Computed values

Task: estimate the scalar-relativistic MP2 result for a free pair of neutral nitrogen and sulfur atoms (lowest electronic state found, relative to the separate atoms) (remark: not checked against measurements).
Answer: interaction energy (0.35 Å apart) 786.3 eV, interaction energy (0.4 Å apart) 558.2 eV, interaction energy (0.45 Å apart) 408.9 eV, interaction energy (0.5 Å apart) 308.6 eV, interaction energy (0.6 Å apart) 189.4 eV and interaction energy (0.7 Å apart) 118.1 eV

Task: estimate the scalar-relativistic r2SCAN result for a free pair of neutral niobium and osmium atoms (lowest electronic state found, relative to the separate atoms) (remark: not checked against measurements; lacks spin-orbit coupling, which matters here).
Answer: interaction energy (1.1 Å apart) 132.2 eV, interaction energy (1.2 Å apart) 77.59 eV, interaction energy (1.3 Å apart) 43.92 eV, interaction energy (1.4 Å apart) 23.19 eV, interaction energy (1.5 Å apart) 10.55 eV and interaction energy (1.6 Å apart) 3.026 eV

Task: estimate the scalar-relativistic LDA result for a free pair of neutral xenon and osmium atoms (lowest electronic state found, relative to the separate atoms) (remark: not checked against measurements).
Answer: interaction energy (0.9 Å apart) 509.0 eV, interaction energy (1 Å apart) 323.0 eV and interaction energy (1.1 Å apart) 207.9 eV

Q: What does scalar-relativistic PBE0 give for an isolated pair of neutral La and Hf atoms (lowest electronic state found, relative to the separate atoms) (remark: not checked against measurements; lacks spin-orbit coupling, which matters here)?
A: The interaction energy (1.8 Å apart) is 7.360 eV, the interaction energy (2 Å apart) is 1.129 eV, the interaction energy (2.2 Å apart) is -1.617 eV and the interaction energy (2.4 Å apart) is -2.445 eV.

Task: estimate the scalar-relativistic r2SCAN result for an isolated pair of neutral As and Au atoms (lowest electronic state found, relative to the separate atoms) (remark: not checked against measurements).
Answer: interaction energy (0.35 Å apart) 8958.3 eV, interaction energy (0.4 Å apart) 6155.5 eV, interaction energy (0.45 Å apart) 4347.5 eV, interaction energy (0.5 Å apart) 3105.1 eV, interaction energy (0.6 Å apart) 1629.4 eV and interaction energy (0.7 Å apart) 918.6 eV

Q: What does scalar-relativistic PBE0 give for a free pair of neutral bromine and strontium atoms (lowest electronic state found, relative to the separate atoms) (remark: not checked against measurements)?
A: The interaction energy (1.3 Å apart) is 58.99 eV, the interaction energy (1.4 Å apart) is 40.93 eV, the interaction energy (1.5 Å apart) is 28.35 eV, the interaction energy (1.6 Å apart) is 18.93 eV, the interaction energy (1.8 Å apart) is 7.252 eV and the interaction energy (2 Å apart) is 1.166 eV.

Q: What does scalar-relativistic CCSD(T) give for a free pair of neutral scandium and technetium atoms (lowest electronic state found, relative to the separate atoms) (remark: not checked against measurements)?
A: The interaction energy (0.4 Å apart) is 2948.7 eV, the interaction energy (0.45 Å apart) is 2117.7 eV, the interaction energy (0.5 Å apart) is 1559.0 eV, the interaction energy (0.6 Å apart) is 892.0 eV, the interaction energy (0.7 Å apart) is 524.7 eV and the interaction energy (0.8 Å apart) is 302.0 eV.

Q: What does scalar-relativistic PBE0 give for a free pair of neutral phosphorus and palladium atoms (lowest electronic state found, relative to the separate atoms) (remark: not checked against measurements)?
A: The interaction energy (2 Å apart) is -2.060 eV.

Q: What does scalar-relativistic Hartree-Fock give for a free pair of neutral boron and zinc atoms (lowest electronic state found, relative to the separate atoms) (remark: not checked against measurements)?
A: The interaction energy (1.4 Å apart) is 5.431 eV, the interaction energy (1.5 Å apart) is 3.568 eV, the interaction energy (1.6 Å apart) is 2.345 eV, the interaction energy (1.8 Å apart) is 0.814 eV and the interaction energy (2 Å apart) is 0.131 eV.

Task: estimate the scalar-relativistic r2SCAN result for a free pair of neutral ruthenium and rhenium atoms (lowest electronic state found, relative to the separate atoms) (remark: not checked against measurements).
Answer: interaction energy (0.35 Å apart) 10939.3 eV, interaction energy (0.4 Å apart) 7489.2 eV, interaction energy (0.45 Å apart) 5200.9 eV, interaction energy (0.5 Å apart) 3665.7 eV, interaction energy (0.6 Å apart) 1963.6 eV and interaction energy (0.7 Å apart) 1121.4 eV

Task: estimate the scalar-relativistic LDA result for an isolated pair of neutral Br and Pb atoms (lowest electronic state found, relative to the separate atoms) (remark: not checked against measurements).
Answer: interaction energy (0.8 Å apart) 649.3 eV, interaction energy (0.9 Å apart) 399.6 eV and interaction energy (1 Å apart) 250.0 eV

Task: estimate the scalar-relativistic Hartree-Fock result for a free pair of neutral argon and mercury atoms (lowest electronic state found, relative to the separate atoms) (remark: not checked against measurements).
Answer: interaction energy (0.3 Å apart) 8349.3 eV, interaction energy (0.35 Å apart) 5631.6 eV, interaction energy (0.4 Å apart) 3909.3 eV, interaction energy (0.45 Å apart) 2776.5 eV, interaction energy (0.5 Å apart) 2021.3 eV and interaction energy (0.6 Å apart) 1147.2 eV

Task: estimate the scalar-relativistic LDA result for a free pair of neutral hydrogen and nickel atoms (lowest electronic state found, relative to the separate atoms) (remark: not checked against measurements).
Answer: interaction energy (0.05 Å apart) 5569.7 eV, interaction energy (0.07 Å apart) 3513.6 eV, interaction energy (0.1 Å apart) 2073.1 eV, interaction energy (0.125 Å apart) 1458.5 eV, interaction energy (0.15 Å apart) 1076.9 eV and interaction energy (0.2 Å apart) 635.5 eV

Q: What does scalar-relativistic ωB97M-V give for an isolated pair of neutral C and Fe atoms (lowest electronic state found, relative to the separate atoms) (remark: not checked against measurements)?
A: The interaction energy (0.1 Å apart) is 11118.2 eV, the interaction energy (0.125 Å apart) is 7753.4 eV, the interaction energy (0.15 Å apart) is 5653.8 eV, the interaction energy (0.2 Å apart) is 3240.7 eV, the interaction energy (0.25 Å apart) is 1994.0 eV and the interaction energy (0.3 Å apart) is 1304.1 eV.

Task: estimate the scalar-relativistic PBE0 result for an isolated pair of neutral H and Pd atoms (lowest electronic state found, relative to the separate atoms) (remark: not checked against measurements).
Answer: interaction energy (0.05 Å apart) 8670.7 eV, interaction energy (0.07 Å apart) 5417.5 eV, interaction energy (0.1 Å apart) 3155.7 eV, interaction energy (0.125 Å apart) 2180.4 eV, interaction energy (0.15 Å apart) 1581.1 eV and interaction energy (0.2 Å apart) 927.9 eV

Task: estimate the scalar-relativistic PBE0 result for a free pair of neutral iron and thallium atoms (lowest electronic state found, relative to the separate atoms) (remark: not checked against measurements).
Answer: interaction energy (0.8 Å apart) 460.4 eV and interaction energy (0.9 Å apart) 284.4 eV

Task: estimate the scalar-relativistic CCSD(T) result for a free pair of neutral lithium and fluorine atoms (lowest electronic state found, relative to the separate atoms) (remark: not checked against measurements; less sure, as one determinant describes the pair poorly).
Answer: interaction energy (0.1 Å apart) 2223.4 eV, interaction energy (0.125 Å apart) 1583.4 eV and interaction energy (0.15 Å apart) 1173.1 eV

Task: estimate the scalar-relativistic ωB97M-V result for a free pair of neutral helium and antimony atoms (lowest electronic state found, relative to the separate atoms) (remark: not checked against measurements).
Answer: interaction energy (0.1 Å apart) 6847.8 eV, interaction energy (0.125 Å apart) 4729.6 eV, interaction energy (0.15 Å apart) 3449.8 eV, interaction energy (0.2 Å apart) 2057.9 eV, interaction energy (0.25 Å apart) 1331.9 eV and interaction energy (0.3 Å apart) 892.7 eV

Task: estimate the scalar-relativistic ωB97M-V result for a free pair of neutral neon and yttrium atoms (lowest electronic state found, relative to the separate atoms) (remark: not checked against measurements).
Answer: interaction energy (0.2 Å apart) 7486.0 eV, interaction energy (0.25 Å apart) 4701.8 eV, interaction energy (0.3 Å apart) 3077.9 eV, interaction energy (0.35 Å apart) 2097.0 eV, interaction energy (0.4 Å apart) 1485.3 eV and interaction energy (0.45 Å apart) 1088.8 eV

Task: estimate the scalar-relativistic r2SCAN result for an isolated pair of neutral F and Fe atoms (lowest electronic state found, relative to the separate atoms) (remark: not checked against measurements).
Answer: interaction energy (1.5 Å apart) -3.800 eV

Task: estimate the scalar-relativistic PBE0 result for a free pair of neutral vanadium and gold atoms (lowest electronic state found, relative to the separate atoms) (remark: not checked against measurements).
Answer: interaction energy (1.3 Å apart) 39.07 eV, interaction energy (1.4 Å apart) 24.86 eV, interaction energy (1.5 Å apart) 15.61 eV, interaction energy (1.6 Å apart) 9.381 eV, interaction energy (1.8 Å apart) 2.473 eV and interaction energy (2 Å apart) -0.593 eV

Task: estimate the scalar-relativistic ωB97M-V result for a free pair of neutral sulfur and niobium atoms (lowest electronic state found, relative to the separate atoms) (remark: not checked against measurements).
Answer: interaction energy (0.2 Å apart) 11819.9 eV, interaction energy (0.25 Å apart) 7233.2 eV, interaction energy (0.3 Å apart) 4737.3 eV, interaction energy (0.35 Å apart) 3291.8 eV, interaction energy (0.4 Å apart) 2362.5 eV and interaction energy (0.45 Å apart) 1686.2 eV

Q: What does scalar-relativistic ωB97M-V give for a free pair of neutral helium and lithium atoms (lowest electronic state found, relative to the separate atoms) (remark: not checked against measurements)?
A: The interaction energy (1.2 Å apart) is 1.479 eV, the interaction energy (1.3 Å apart) is 1.030 eV, the interaction energy (1.4 Å apart) is 0.756 eV, the interaction energy (1.5 Å apart) is 0.587 eV, the interaction energy (1.6 Å apart) is 0.479 eV and the interaction energy (1.8 Å apart) is 0.357 eV.

Task: estimate the scalar-relativistic r2SCAN result for an isolated pair of neutral Rh and Pd atoms (lowest electronic state found, relative to the separate atoms) (remark: not checked against measurements).
Answer: interaction energy (0.35 Å apart) 8240.7 eV, interaction energy (0.4 Å apart) 5642.7 eV, interaction energy (0.45 Å apart) 4020.5 eV, interaction energy (0.5 Å apart) 2962.9 eV, interaction energy (0.6 Å apart) 1690.4 eV and interaction energy (0.7 Å apart) 975.0 eV